{"compound": "Fe4Si3Ge3", "space_group": "C222", "system": "uniaxial strain ε = +0.75% along [001]", "method": "r2SCAN", "energy relative to the unstrained cell [meV/atom]": 0.507, "uniaxial stress, positive in tension [GPa]": 1.800}
{"compound": "zinc-blende CdS", "space_group": "F-43m", "system": "+1% uniaxial strain along [110]", "method": "PET-OMat-S (machine-learned potential)", "energy relative to the unstrained cell [meV/atom]": 0.444, "uniaxial stress, positive in tension [GPa]": 0.524}
{"compound": "alpha-quartz germanium oxide", "space_group": "P3_121", "system": "uniaxial strain ε = -3% along [0001]", "method": "rigid-ion Morse (force field)", "energy relative to the unstrained cell [meV/atom]": 1.850, "uniaxial stress, positive in tension [GPa]": -1.259}
{"compound": "SnGeSTe", "space_group": "Pm", "system": "uniaxial strain ε = -1.5% along [010]", "method": "rev-vdW-DF2", "energy relative to the unstrained cell [meV/atom]": 0.954, "uniaxial stress, positive in tension [GPa]": -0.755}
{"compound": "HfZrTi2Se8", "system": "2D sheet, uniaxially strained in-plane by +1%, normal to a shortest lattice vector, remaining dimensions unchanged", "method": "r2SCAN", "energy relative to the unstrained cell [meV/atom]": 0.779, "uniaxial stress, positive in tension [N/m]": 0.729}
{"compound": "YNiIn", "space_group": "P-62m", "system": "+1% biaxial strain in the (10-10) plane", "method": "SevenNet-l3i5 (machine-learned potential)", "energy relative to the unstrained cell [meV/atom]": 1.055, "mean in-plane stress, positive in tension [GPa]": 0.818}
{"compound": "Pu3Sn", "space_group": "P4mm", "system": "+1.5% biaxial strain in the (100) plane", "method": "MACE-MPA-0 (machine-learned potential)", "remark": "doubtful", "energy relative to the unstrained cell [meV/atom]": 2.674, "mean in-plane stress, positive in tension [GPa]": 1.078}
{"compound": "Mg4Sc6HfZr", "space_group": "I4/mmm", "system": "-2% equibiaxial strain in (001)", "method": "r2SCAN", "remark": "doubtful", "energy relative to the unstrained cell [meV/atom]": 3.038}
{"compound": "CeCoGeH", "space_group": "P4/nmm", "system": "-0.8% equibiaxial strain in (110)", "method": "PBEsol", "energy relative to the unstrained cell [meV/atom]": 1.426, "mean in-plane stress, positive in tension [GPa]": -1.753}
{"compound": "indium metal", "space_group": "I4/mmm", "system": "+3% axial strain along [001] at fixed cross-section", "method": "PBEsol", "remark": "doubtful: the k-mesh, or the interpolation on it, may be too coarse", "energy relative to the unstrained cell [meV/atom]": 4.094, "uniaxial stress, positive in tension [GPa]": 1.609}
{"compound": "Ni3Si4", "space_group": "C2/m", "system": "(010) biaxial strain, ε_∥ = +2.4%, ε_⊥ = 0", "method": "SevenNet-l3i5 (machine-learned potential)", "energy relative to the unstrained cell [meV/atom]": 14.33, "mean in-plane stress, positive in tension [GPa]": 7.034}
{"compound": "Mg2SnSiN4", "space_group": "I-4", "system": "(001) biaxial strain, ε_∥ = -4.5%, ε_⊥ = 0", "method": "MACE-MPA-0+D3(BJ) (machine-learned potential)", "energy relative to the unstrained cell [meV/atom]": 51.83, "mean in-plane stress, positive in tension [GPa]": -16.62}
{"compound": "In2AlSb3", "space_group": "I4/mmm", "system": "uniaxial strain ε = +3% along [110]", "method": "MACE-MPA-0 (machine-learned potential)", "energy relative to the unstrained cell [meV/atom]": 6.973, "uniaxial stress, positive in tension [GPa]": 2.596}
{"compound": "Cu6Hf2TaAs6", "space_group": "P-31m", "system": "+3% equibiaxial strain in (11-20)", "method": "PET-OMAD-S (machine-learned potential)", "energy relative to the unstrained cell [meV/atom]": 11.77, "mean in-plane stress, positive in tension [GPa]": 3.835}
{"compound": "La2Au4Zn2AlGa", "space_group": "C222", "system": "applied [100]–[010] shear of +5.4%", "method": "HSEsol", "energy relative to the unstrained cell [meV/atom]": 6.171, "shear stress [GPa]": 1.783}
{"compound": "SrHOF", "space_group": "P63mc", "system": "+3% shear strain between [1-100] and [11-20]", "method": "PET-OMat-S (machine-learned potential)", "energy relative to the unstrained cell [meV/atom]": 0.777, "shear stress [GPa]": 0.625}